Simulation summary

| Formula | Space group | Method | Energy of mixing from Hg3S2Se and Zn3S2Se in the Cm structure [meV/atom] |
|---|---|---|---|
| Hg$_{2}$S$_{2}$SeZn | P1 | PBEsol | 9.109 |